Simulation summary

Compound, System, Functional, Remark, Ru 3d5/2 core-level binding energy relative to EF (calibrated against one experimental peak) [eV]
clean RuAl(110) surface, "surface Ru atom (bonded to H, 6 Al and 4 Ru; level with the adsorbate-free surface's top heavy atom) beside reacted Si(OEt)4 (split into C6H15O3Si (on Al and Ru) and C2H5O (on Al and Ru)), coverage 1.00 per nm²", r2SCAN ΔSCF on r2SCAN+rVV10 geometries, "its lab check passed, but had no case like this; its calibration, in a metal, may not carry over; other products may be lower", 278.43